DFT results

According to MS-PBEl, a (1 1 0)-oriented monoclinic iron gold antimonide FeAuSb₄ surface [P2/m] (thickness t = 12.5 Å) (remark: doubtful: it includes the strain energy of another functional's geometry) has an E_surf of 0.56 J/m2.

At the PBEsol level, a (1 0 0)-oriented monoclinic iron cobalt germanide Fe₅Co₄Ge surface [C2/m] (thickness t = 23.0 Å) shows a net magnetic moment μ of 1.87 μB per atom.